DFT results

Q: What does PBE0-D3(BJ)//ωB97X-D3(BJ) give for gaseous BiI2⁻ (triplet, anion of: bismuth diiodide)?
A: The E_el(S = 0) − E_el(S = 1) is 0.26 eV.

Task: estimate the HSE06 on r2SCAN geometries result for a Ga atom (bonded to 4 O at 1.81 to 1.89 Å) in In-Ga-O in the amorphous phase (In:Ga at. ratio 1:1) (defect-free, quenched sample 3) (remark: such values missed their lab check; a learned potential made the glass).
Answer: nuclear quadrupole coupling constant C_Q of ⁷¹Ga -22.4 MHz

Task: estimate the CCSD(T)//ωB97X-D3(BJ) result for the gas-phase dissociation ZrH2 → ZrH + H (remark: not checked against measurements; a ground state's spin is unsure).
Answer: bond cleavage energy at 0 K 3.07 eV

Task: estimate the scalar-relativistic LDA result for a two-atom system of uncharged Mo and Lu in free space (lowest electronic state found, classical scattering by the repulsive part of the potential, by centre-of-mass energy) (remark: not checked against measurements).
Answer: cross section for momentum transfer at an energy of 100 eV 4.63 Å², cross section for momentum transfer at an energy of 300 eV 3.11 Å², cross section for momentum transfer at an energy of 1000 eV 1.84 Å² and cross section for momentum transfer at an energy of 3000 eV 1.04 Å²

Task: estimate the scalar-relativistic ωB97M-V result for an isolated pair of neutral Ar and I atoms (lowest electronic state found, spin-unrestricted) (remark: unlike r2SCAN's).
Answer: N↑ − N↓ at 0.25 Å separation 3

Task: estimate the r2SCAN on r2SCAN+rVV10 geometries result for an unsupported 6-cation-layer (001) slab cleaved from ferroelectric o-HfO₂ (Pca21) (polar axis c, with 2 HF taken up on each face per 26 Å² cell, faces named by its polarization as cut) (remark: not checked against measurements; the film left that phase as it relaxed, and what it became depends on the search; rough, as the bare film leaves this phase).
Answer: mean HF uptake energy per molecule, relative to the adsorbate-free film (negative if downhill) -2.205 eV

Task: estimate the DFT-HSE06 result for a defect pair of Si-site Ge and O-site N in low quartz (silica) (charge 0, spin 1/2, about C1 symmetry, nucleus: O with 1 Si at 1.61 Å and 1 Ge at 1.73 Å, 2.84 Å from the atom with the most spin).
Answer: p-orbital spin population in the atom's PAW sphere 0.014 electrons

Task: estimate the r2SCAN+rVV10//rev-vdW-DF2 result for an adlayer of Cp on Mo(110) (1.12 nm² cell) (remark: not checked against measurements).
Answer: average formation energy per adsorbate with respect to CH₄ and H₂ gases, 0.9 adsorbates/nm² 4.03 eV, average formation energy per adsorbate with respect to CH₄ and H₂ gases, 1.8 adsorbates/nm² 4.03 eV, average formation energy per adsorbate with respect to CH₄ and H₂ gases, 2.7 adsorbates/nm² 4.11 eV and average formation energy per adsorbate with respect to CH₄ and H₂ gases, 3.6 adsorbates/nm² 4.15 eV

Q: What does scalar-relativistic r2SCAN give for a two-atom system of uncharged Ni and Mo in free space (lowest electronic state found)?
A: The ΔE from the lowest to the next-lowest electronic configuration found at R = 0.3 Å is 0.28 eV, the ΔE from the lowest to the next-lowest electronic configuration found at R = 0.35 Å is 0.54 eV, the ΔE from the lowest to the next-lowest electronic configuration found at R = 0.4 Å is 0.12 eV, the ΔE from the lowest to the next-lowest electronic configuration found at R = 0.45 Å is 0.60 eV, the ΔE from the lowest to the next-lowest electronic configuration found at R = 0.5 Å is 0.72 eV and the ΔE from the lowest to the next-lowest electronic configuration found at R = 0.6 Å is 0.33 eV.

Q: What does collision-limit rate theory on r2SCAN-D4//ωB97X-D3(BJ) give for the gas-phase ligand exchange Ti(N(CH3)2)2Cl2 + AlH3 → TiH(N(CH3)2)Cl2 + AlH2(N(CH3)2) (remark: not checked against measurements; no saddle was found, and the real rate may be far lower; the pair may be trapped as a complex)?
A: The log10 of the upper-bound bimolecular rate constant in cm³/(molecule·s) at 100 °C (high-pressure limit) is -13.1, the log10 of the upper-bound bimolecular rate constant in cm³/(molecule·s) at 200 °C (high-pressure limit) is -11.9, the log10 of the upper-bound bimolecular rate constant in cm³/(molecule·s) at 300 °C (high-pressure limit) is -11.2 and the log10 of the upper-bound bimolecular rate constant in cm³/(molecule·s) at 400 °C (high-pressure limit) is -10.6.

Task: estimate the ωB97M-V//r2SCAN+rVV10 result for the reaction Ge-H* + BCl3 → Ge-Cl* + BHCl2 on Ge(100)-(2×1), with one H on each dimer atom (1.28 nm² cell) (remark: not checked against measurements).
Answer: ΔE, separated reactants → adsorbed products -0.44 eV, net reaction energy with reactants and products at infinite separation -0.09 eV and gaseous product desorption energy 0.36 eV

Task: estimate the rev-vdW-DF2//r2SCAN+rVV10 result for the reaction ZrCl2* + F* + SiCl4(g) → ZrCl3* + SiFCl3(g) at a top Zr atom (originally bonded to 6 F) on beta-ZrF₄ (1̄11) (1.80 nm² cell) (remark: not checked against measurements; a state may be metastable).
Answer: reaction energy for uptake of the ligand -0.01 eV

Task: estimate the RPBE//r2SCAN+rVV10 result for the ligand transfer F* + BCl3 → Cl* + BFCl2, which hands Cl to a top Al atom (originally bonded to 3 O and 3 F; already with 2 Cl in place of as many F) on fluorinated α-Al2O3(0001), with 15.3 F per nm² (1.37 nm² cell) (remark: not checked against measurements).
Answer: energy of adsorption before the reaction step (negative if bound) 0.20 eV

Task: estimate the DFT-PBEsol result for rutile TiO₂ with 2 Er_Ti and 1 V_O per 8-f.u. cell (lowest arrangement found, stress-free, space group Imm2, the ideal rutile cell's axes a ≤ b) (remark: the same calculation in PBEsol on the r2SCAN+rVV10 structure missed its lab check).
Answer: electronic contribution to the permittivity along a 5.37, ε_∞ (E ∥ b) 5.37 and ε_∞ along c 5.95

Q: What does HSE06 on r2SCAN geometries give for an O atom (bonded to 1 Ga and 3 Zn at 1.85 to 2.02 Å) in Ga-Zn-O in the amorphous phase (Ga:Zn at. ratio 1:2) (defect-free, quenched sample 1) (remark: such values missed their lab check; a learned potential made the glass)?
A: The ¹⁷O C_Q is 2.04 MHz.

Task: estimate the rev-vdW-DF2 result for atomic F adsorbed on Si-terminated tetragonal MoSi2(112) precovered with 12.1 F per nm² (1.24 nm² cell) (remark: this method missed its lab check on clean surfaces; the surface itself rearranges; the layer rearranges into a higher form than its reference, and a lower one may exist; may include a further rebuilding of the surface).
Answer: adsorption energy ΔE_ads (exothermic negative) -4.76 eV and change in E_ads with respect to the pristine surface (positive = less strongly bound) 0.86 eV

Task: estimate the ωB97X-D3(BJ) result for an intermediate formed when RuCl₂(CO)₃ undergoes gas-phase ligand exchange with AlH₃ to yield RuHCl(CO)₃ and AlH₂Cl (singlet, with both the old and the new bonds).
Answer: d(Al–Cl) for the bond formed by the reaction 2.23 Å and MBO(Al–Cl) for the bond formed during the reaction 0.72

Task: estimate the LAK on r2SCAN geometries result for an O atom (bonded to 1 In, 1 Ga and 2 Zn; 3.15 Å from the defect) at interstitial H (charge -1; as H on metal; nearest metals Ga at 1.6 Å, Zn at 1.7 Å, In at 2.9 Å, Zn at 3.0 Å and Zn at 3.5 Å) in amorphous InGaZnO4 (remark: such values missed their lab check; a learned potential made the glass; usually not the lowest form at this charge; includes a lasting rearrangement of the glass).
Answer: ¹⁷O C_Q -2.31 MHz

Q: What does PBEsol on r2SCAN+rVV10 geometries give for rutile TiO₂ with 2 Al_Ti and 1 V_O per 16-f.u. cell (lowest arrangement found, (100) film at -2% biaxial strain, space group Cm, the ideal rutile cell's axes) (remark: not checked against measurements; the rutile cell can't hold a distortion that may lower it)?
A: The ⟨Z*_aa⟩ of Al is 3.95 e, the mean Born charge of aluminum in the b direction is 3.82 e, the mean Born effective charge Z*_cc of Al is 3.45 e, the ⟨Z*_aa⟩ of Ti is 5.60 e, the mean Born charge of titanium in the b direction is 5.27 e and the mean Born effective charge Z*_cc of Ti is 7.10 e.

Task: estimate the scalar-relativistic LDA result for a two-atom system of uncharged Y and Bi in free space (lowest electronic state found, relative to the separate atoms) (remark: not checked against measurements; lacks spin-orbit coupling, which matters here).
Answer: energy relative to the separated atoms at R = 1.8 Å 11.43 eV, energy relative to the separated atoms at R = 2 Å 3.264 eV, energy relative to the separated atoms at R = 2.2 Å -0.873 eV, energy relative to the separated atoms at R = 2.4 Å -2.718 eV and energy relative to the separated atoms at R = 2.6 Å -3.303 eV

Q: What does LAK on r2SCAN geometries give for a Ga atom (neighbours O at 1.86, 1.91, 1.93, 1.99 and 2.18 Å; nearest metal Ga at 3.01 Å; 4.44 Å from the defect) at an O vacancy (charge +1; the missing O was bonded to 3 Ga; nearest metals Ga at 1.7 Å, Ga at 1.9 Å, Ga at 2.1 Å, Ga at 2.8 Å and Zn at 3.1 Å) in Ga-Zn-O in the amorphous phase (Ga:Zn at. ratio 5:1) (remark: not checked against measurements; a learned potential made the glass; the isotropic part lacks core polarization; this form is never the stable one in HSE06)?
A: The ⁶⁹Ga isotropic hyperfine coupling constant is 75.1 MHz, the principal value of A(⁶⁹Ga) with the smallest magnitude is 72.6 MHz, the principal ⁶⁹Ga hyperfine coupling constant of intermediate magnitude is 72.8 MHz and the largest-magnitude principal value of the ⁶⁹Ga hyperfine tensor is 79.8 MHz.

Q: What does ωB97M-V//ωB97X-D3(BJ) give for the gas-phase dissociation InMe2(NSi2H6)⁻ → InMe(NSi2H6) + CH3⁻ (remark: not checked against measurements)?
A: The E_diss at 0 K is 3.54 eV.

Q: What does CCSD(T)//ωB97X-D3(BJ) give for the gas-phase electron-impact dissociative ionization TiCl(NH₂) + e⁻ → NH₂⁺ + TiCl + 2e⁻ (remark: not checked against measurements)?
A: The 0 K thermochemical threshold energy is 15.32 eV.

Task: estimate the RPBE result for Rh6/Ta(110) (lowest form found, unreacted with the surface) (remark: the same calculation in r2SCAN+rVV10 missed its lab check).
Answer: binding energy per atom relative to isolated adatoms (positive = bound) -0.09 eV, reaction energy for cluster(N) → cluster(N−1) + isolated adatom, all adsorbed -0.09 eV, energy per metal atom referenced to the bulk phase of the metal -1.08 eV, binding energy per atom relative to free atoms (positive = bound) 6.06 eV, energy to split into supported clusters of 4 and 2 atoms 0.01 eV and energy to split into supported clusters of 3 and 3 atoms 0.01 eV